diffusion of the N self-interstitial along the Σ7 (21-30) twin boundary in WC-type TaN; RPBE (remark: not checked against measurements); ΔE_seg (reference: same defect in bulk TaN, negative = segregation favored): -5.08 eV